Compound & Space group & Case & Theory & Remark & Result \\
\hline
TaSi$_2$ & P6$_2$22 & freestanding nanowire (growth direction [0001], diameter 0.65 nm), longitudinal transport at 300 K, one 15-atom Ta$_5$Si$_{10}$ unit per period & RPBE on rescaled r²SCAN geometries & not checked against measurements; partly reconstructed from the ideal cut & ballistic conductance 2.00 G₀; ballistic electrical conductance divided by cross-section area 0.460 ×10¹⁵ S/m²; ballistic conductance per area normalized to the bulk value 1.38; conductivity relative to bulk at the same constant relaxation time 0.995 \\
MoP & P$\bar{6}$m2 & bound O–vacancy pair, with the vacancy on the P site,, O coordinated by 3 Mo, vacancy formation energy included, O from H$_2$O releasing H$_2$, removed P referenced to elemental P & PBEsol on rescaled r²SCAN geometries & not checked against measurements & solution energy E$_{sol}$ excluding zero-point energy 3.44 eV; zero-point-corrected dissolution energy (zero-point term from r²SCAN) 3.22 eV \\
the reaction CH2NH2* → CH2* + NH2* on Si/Ti-terminated Ti5Si3(0001) & - & - & rev-vdW-DF2 & the program warned about an electronic state & transition-state C–N bond length for the bond being broken 2.09 Å; ν$_{imag}$ of the transition state (magnitude, slab frozen) 382 1/cm; q$_{ads}$(TS), net Bader charge -0.95 e; change in forward activation energy on including zero-point energy -0.12 eV \\
a regular Si-O bond near the interface of HfSiO4 on Si(001) & - & 0.1 Å into the Si from interface 1, the upper (001) face of Si against HfSiO4, total charge 0, reaction: among the atoms of Si-O + H2O, a step that breaks O-H and forms Si-O and O-H & HISS & one path at one site in one model; not checked against measurements & initial-state energy relative to the isolated neutral site and gas-phase H$_2$O -0.12 eV; energy change from the isolated neutral site and gaseous H$_2$O to the final state 1.15 eV \\
cubic In$_2$O$_3$ & - & substitutional Ag impurity at the In site, charge -1, spin 1/2, on the In site with 6 O at a mean 2.19 Å, about C2 symmetry, nucleus: In with 6 O at 2.14 to 2.24 Å, 3.77 Å from the atom with the most spin, mean of 2 alike & DD-PBE0 on HSE06 geometries & the isotropic part lacks core polarization & isotropic hyperfine coupling constant a$_{iso}$ for ¹¹⁵In -16.3 MHz; axial hyperfine parameter b for indium-115 (with A∥ = a + 2b) 1.56 MHz \\
O at the Σ5 (210)[001] symmetric tilt grain boundary in fcc Au & - & one solute atom per 0.76 nm² & r2SCAN & only its sign was checked against measurements & Δ(2γ_int) per solute atom in the Rice-Wang model, solute at its most stable site on either fracture surface (negative = embrittling) -0.79 eV; W$_{sep}$(segregated) − W$_{sep}$(clean), solute at the lowest-energy site on either fracture surface -0.17 J/m² \\
clean InAs(001) with the β2(2×4) reconstruction & - & reaction Zn(CH3)2(g) → ZnCH3* + CH3* (dissociative adsorption; ZnCH3 goes to the As atom and CH3 to the In atom) at a threefold atom at the trench's edge and the dimer atom that it bears (bare In and bare As), in-plane supercell area 2.96 nm² & r²SCAN+rVV10 & - & new Zn-As bond length in the product 2.33 Å; new C-In bond length in the product 2.17 Å \\
Al$_2$Sc & Fd$\bar{3}$m & free-standing (111) nanofilm (thickness 1.09 nm), atomic layers: 9, termination: Al on Sc (both surfaces), as-cut outer layer spacing: 1.64 Å & PBEsol on rescaled r²SCAN geometries & - & density of states at the Fermi level 0.602 states/(eV atom) \\
zinc-blende ZnTe & - & substitutional Al impurity at the Zn site, q = +1, defect density 1×10²⁰ cm⁻³, RTA at 300 K, without phonon-carrier scattering & HSE06 (partly with r²SCAN force constants) + T-matrix and Boltzmann transport & the same calculation in r2SCAN missed its lab check on dopants that give free carriers; the defect's scattering is probably a little low & frequency below which phonons contribute 50% of κ$_L$ 0.94 THz; Λ$_{ph}$ at 50% cumulative κ$_{ph}$ 450 nm \\
amorphous Al$_2$O$_3$ film on amorphous InGaZnO$_4$ & - & O vacancy with 2 N in place of 2 O beside it (charge +2; 0.6 Å into the amorphous Al2O3 from the interface; nearest its centre are N at 0.5 Å, N at 1.1 Å and Al at 1.8 Å) in a stack & PBEsol on HSE06 geometries & atoms' shifts narrowly missed their lab check; one small model of the interface; includes a wider rearrangement of the stack; an unsure alignment; atoms move off their sites & defect-induced Al 2p core-level binding-energy shift without final-state effects, for an individual atom 1.8 Å from the defect centre 0.06 eV; defect-induced Al 2p core-level binding-energy shift without final-state effects, for an individual atom 2.0 Å from the defect centre 0.01 eV; defect-induced In 3d core-level binding-energy shift without final-state effects, for an individual atom 2.5 Å from the defect centre 0.05 eV; defect-induced chemical shift of the oxygen 1s binding energy (initial state, one atom, lower-valued of 2 environments at 2.6 Å from the defect centre) 0.08 eV; initial-state O 1s core-electron binding energy shift (ΔCEBE) induced by the defect on one atom lying 2.6 Å from its centre, the higher in value of 2 classes at that radius 0.50 eV; defect-induced Zn 2p core-level binding-energy shift without final-state effects, for an individual atom 2.6 Å from the defect centre -0.07 eV \\
interstitial H near the interface of GeO2 on Ge(001) & - & 7.7 Å into the Ge from interface 2, bonded to 2 Ge at charge +1, bonded to 1 Ge at charge -1 & HSE06 & one site in one model; its depth differs with its charge; this method missed its lab check & U_eff (q = 0) -0.25 eV \\
solid Cr(tBu-amd)2(C4H6N3) (C4H6N3 has SMILES Cc1n[n-]c(C)n1) & - & molecular crystal in the C2/c structure, primitive cell of 2 formula units & rev-vdW-DF2 & this method missed its lab check on differences between like compounds; melting and decomposition are ignored; this method overstates metal-organics' vapor pressures, on average over tenfold; this functional's sublimation energies depend on the pseudopotentials & decimal logarithm of the saturated vapour pressure in Pa at 25 °C -6.8; decimal logarithm of the saturated vapour pressure in Pa at 150 °C 0.7; decimal logarithm of the saturated vapour pressure in Pa at 200 °C 2.5; decimal logarithm of the saturated vapour pressure in Pa at 250 °C 4.0; sublimation point at 1 Torr 461 K \\
interstitial O near the interface of amorphous HfO2 on amorphous In3GaZn2O8 & - & 4.3 Å into the amorphous In3GaZn2O8 from interface 2, bonded to 1 In + 2 O at charge +2, bonded to 3 In + 1 Zn at charge -2 & HSE06 & one site in one model; a metastable level; the glass itself may hold the carrier; its depth differs with its charge; this method missed its lab check; includes rebonding & charge transition level above the a-In$_3$GaZn$_2$O$_8$ VBM for +1 → 0, at the fixed geometry of the initial charge state 2.47 eV; reorganisation energy released in charge state 0 after vertical charge transition from +1 2.16 eV; mass-weighted displacement ΔQ between charge states +1 and 0 13.6 amu^½ Å \\
HfZrO4 & Pc & N on O's site next to Sr on Hf's site, polar orthorhombic phase, Hf and Zr in alternate (001) planes, charge 0, spin 1/2, on the O site with 2 Hf and 1 Zr at a mean 2.11 Å, about C1 symmetry, nucleus: Hf with 7 O at 2.03 to 2.37 Å, 3.0 Å from the atom with the most spin & PBEsol on HSE06 geometries & the isotropic part lacks core polarization & isotropic hyperfine coupling constant of ¹⁷⁷Hf 12.0 MHz; ¹⁷⁷Hf dipolar HFC A$_{dip}$ (A∥ = A$_{iso}$ + 2A_dip) 1.98 MHz \\
cobalt on Al sites in the RuAl(110) / N-terminated TiN(111) coincidence interface & - & one solute per 1.64 nm² of interface, lattice-matched at 13:21 surface cells with a 11.3° twist, mismatch strain of 1.7% and -1.2% taken up by TiN & PBEsol & not checked against measurements; an idealized interface, with no sites tried inside the TiN & E$_{seg}$ at the most stable segregation site, relative to a substitutional site in bulk RuAl (negative if bound) -0.17 eV \\
the reaction H2O* → OH* + H* on Mo(110) precovered with 3.6 PF3 per nm² & - & 1.12 nm² cell & optB88-vdW//rev-vdW-DF2 & not checked against measurements & reaction energy relative to isolated adsorbed species, without coadsorbate interactions -1.22 eV \\
Ag(111) slab, initially bare, with S surface coverage of 13.9 atoms per square nanometre & - & reaction S(g) → S(surface), 0.86 nm² slab cell & r²SCAN+rVV10 & this method missed its lab check; a rebuilt layer, which a real surface needn't reach & average reaction energy from zero to this coverage -3.53 eV \\
Ru(cyclo[CCHCHCHCHCH])(chd) adsorbed on Al/Ru-terminated RuAl(110) & - & chd: 1,3-cyclohexadiene & rev-vdW-DF2 & an adsorbate's ring lies on the surface, and has nearly left its metal & shortest bond from adsorbate Ru to surface Ru 2.48 Å; minimum adsorbate–surface Ru–Al distance 2.59 Å; minimum adsorbate–surface C–Al distance 2.21 Å; minimum adsorbate–surface C–Ru distance 2.17 Å; maximum Ru–C bond distance in the adsorbate 2.31 Å; length of the longest C-C bond within the adsorbed species 1.54 Å \\
SiI$_3$CH$_2$CHCH$_2$(ads) → SiI$_2$CH$_2$CHCH$_2$(ads) + I(ads) on NiSi(010) (Ni/Si termination, b < a < c) & - & - & rev-vdW-DF2 & not checked against measurements & reaction energy relative to isolated adsorbed species, without coadsorbate interactions -1.62 eV \\
zircon-type HfSiO$_4$ & - & substitutional Au impurity at the Si site, atoms exchanged with reservoirs of the pure elements & rev-vdW-DF2 with HSE06 band edges & not converged with the cell's size; not checked against measurements & formation energy ΔE$_f$ with the Fermi level at the center of the bandgap 11.17 eV; energetically most favorable charge state, Fermi level halfway between VBM and CBM -1 e \\
amorphous InGaZnO_x (In/Ga/Zn molar ratio 1/3/2) & - & In atom (with a share of the trapped electrons; neighbours O at 2.13, 2.16, 2.20 and 2.43 Å; nearest metal Zn at 2.80 Å; 2.62 Å from the defect) at interstitial H (charge -1; as a hydroxyl; nearest metals Zn at 2.3 Å, Zn at 2.4 Å, Ga at 2.6 Å, In at 2.6 Å and In at 3.0 Å) & HSE06 on r²SCAN geometries & such values missed their lab check, which had only other elements; a learned potential made the glass; metals trap two of the electrons, and in HSE06 such forms are almost never as stable as charge +1 & ¹¹⁵In quadrupolar coupling constant C_Q -210 MHz; η (EFG) 0.79 \\
a-InGaZnO$_4$ (cooling rate 3 K/ps) & - & O atom (bonded to 1 In, 1 Ga and 2 Zn at 1.88 to 2.20 Å), pristine, quenched model 6 & LAK on r²SCAN geometries & such values missed their lab check; a learned potential made the glass & oxygen-17 quadrupolar coupling C_Q 1.50 MHz \\
TaN & P$\bar{6}$2m & bound He–vacancy pair, with the vacancy on the Ta site,, vacancy-trapped He, energetically preferred among inequivalent Ta sites, 6 N and 2 Ta nearest neighbours, vacancy creation counted, relative to He gas, extracted Ta to the pure element & r²SCAN+rVV10 on rescaled r²SCAN geometries & not checked against measurements & solution energy E$_{sol}$ excluding zero-point energy 4.24 eV; zero-point-corrected dissolution energy (zero-point term from r²SCAN) 4.34 eV \\
the reaction SiHCl3* → SiCl3* + H* on Si-terminated MnP-type RhSi(011) (axes b < a < c) precovered with 10.1 F per nm² & - & 1.58 nm² cell & harmonic transition-state theory on optB88-vdW//rev-vdW-DF2 & the same calculation in rev-vdW-DF2 missed its lab check on clean surfaces' barriers; the surface itself rearranges; the layer rearranges into a lower form than its reference; the layer has a lower arrangement that the search missed; counts from the reactant's rearranged layer; the top may be too high, as its layer is in a higher form than the reactant's; may include a further rebuilding of the surface; may be too fast, as any rise to the separated fragments isn't counted & 200 °C forward rate constant, log10(k/s⁻¹) 3.8; 300 °C forward rate constant, log10(k/s⁻¹) 5.2; 400 °C forward rate constant, log10(k/s⁻¹) 6.2 \\